Simulation summary

- BeZnSi2As4 in I-4: r2SCANh, of the electrons alone, at long wavelengths optical birefringence 0.030, real part of the refractive index 3.116
- LuBiO3 in R3c: r2SCANh, of the electrons alone, at long wavelengths optical birefringence 0.028, real part of the refractive index 2.153
- olivine-type NaLuGeO4: r2SCAN0, of the electrons alone, at long wavelengths optical birefringence 0.032, real part of the refractive index 1.695
- geikielite (MgTiO3) in R-3: r2SCANh, of the electrons alone, at long wavelengths optical birefringence 0.251, real part of the refractive index 2.046 [measured: refractive index = 2.19 (geikielite (hexagonal), mean index)]
- Bi4O7 in P-1: r2SCANh, of the electrons alone, at long wavelengths optical birefringence 0.136, real part of the refractive index 2.365
- olivine Mg2GeO4: r2SCAN, of the electrons alone, at long wavelengths optical birefringence 0.073, real part of the refractive index 1.732 [measured: refractive index = 1.763 (orthorhombic, at 589 nm, greatest principal value)]
- AgZnGaS3 in I-42d: HSE06, of the electrons alone, at long wavelengths optical birefringence 0.031, real part of the refractive index 2.360
- Tl2SnO3 in Pnma: r2SCANh, of the electrons alone, at long wavelengths optical birefringence 0.355, real part of the refractive index 2.473
- SrBON in R-3c: r2SCAN, of the electrons alone, at long wavelengths optical birefringence 0.151, real part of the refractive index 1.891
- zircon-type LuVO4 in I41/amd: HSE06, of the electrons alone, at long wavelengths optical birefringence 0.168, real part of the refractive index 1.958
- Mg2Nb2O7 in C2/m: r2SCAN, of the electrons alone, at long wavelengths optical birefringence 0.128, real part of the refractive index 1.874
- LuGaO3 in P63cm: r2SCAN, of the electrons alone, at long wavelengths optical birefringence 0.008, real part of the refractive index 1.992
- K2CdSnO4 in C2: r2SCAN, of the electrons alone, at long wavelengths optical birefringence 0.048, real part of the refractive index 1.816
- Ga3VO7 in R3m: r2SCAN, of the electrons alone, at long wavelengths optical birefringence 0.002, real part of the refractive index 1.970
- BaCaTi2O6 in P4/mmm: r2SCANh, of the electrons alone, at long wavelengths optical birefringence 0.006, real part of the refractive index 2.322
- YCu3Te3 in R-3: r2SCAN, of the electrons alone, at long wavelengths optical birefringence 0.205, real part of the refractive index 3.441
- CsPbLaF6 in P3: PBE0, of the electrons alone, at long wavelengths optical birefringence 0.017, real part of the refractive index 1.634
- Ba3Y4O9 in R3: HSE06, of the electrons alone, at long wavelengths optical birefringence 0.010, real part of the refractive index 1.922
- Mg2MnF6 in P-31m: HSE06, on the structure from r2SCAN+U, of the electrons alone, at long wavelengths optical birefringence 0.008, real part of the refractive index 1.430
- Cu2CdSiSe3S in Cm: HSE06, of the electrons alone, at long wavelengths optical birefringence 0.051, real part of the refractive index 2.599
- In3Al5O12 in Ia-3d: HSE06+D3, of the electrons alone, at long wavelengths optical birefringence 0.000, real part of the refractive index 1.865
- Ba2HfTiO6 in P4mm: HSE06, of the electrons alone, at long wavelengths optical birefringence 0.051, real part of the refractive index 2.106
- Ca3Al2Si3O12 in Ia-3d: r2SCAN, of the electrons alone, at long wavelengths optical birefringence 0.000, real part of the refractive index 1.747 [measured: refractive index = 1.735 (grossular garnet, natural mineral)]
- rutile-type ZrO2: r2SCAN, of the electrons alone, at long wavelengths optical birefringence 0.130, real part of the refractive index 2.161 [measured: ZrO2 (baddeleyite, P21/c): size of the birefringence = 0.07 (single crystal, at 589 nm); ZrO2 (phase not stated): refractive index = 2.13]
- ordered AlSb0.5P0.5 in P-4m2: HSEsol, of the electrons alone, at long wavelengths optical birefringence 0.043, real part of the refractive index 2.966
- K2Sb4O11 in C2/m: r2SCANh, of the electrons alone, at long wavelengths optical birefringence 0.076, real part of the refractive index 1.721
- Tb2Sn2O7 in Fd-3m: r2SCAN, of the electrons alone, at long wavelengths optical birefringence 0.000, real part of the refractive index 2.013
- La3In5O12 in Ia-3d: r2SCAN0, of the electrons alone, at long wavelengths optical birefringence 0.000, real part of the refractive index 1.936
- K3MnO3 in P21/c: HSE06, on the structure from r2SCAN, of the electrons alone, at long wavelengths optical birefringence 0.171, real part of the refractive index 1.698
- Ba4Ga2O7 in P21/c: HSE06, of the electrons alone, at long wavelengths optical birefringence 0.009, real part of the refractive index 1.856
- PbTi2O6 in P-31m: B3LYP, of the electrons alone, at long wavelengths optical birefringence 0.144, real part of the refractive index 2.477
- InVO4-V: r2SCAN, of the electrons alone, at long wavelengths optical birefringence 0.194, real part of the refractive index 2.478